| formula | space group | functional | formation enthalpy [eV/atom] |
|---|---|---|---|
| Ba2IrRhSb2F2 | P-4m2 | r2SCAN | -2.03 |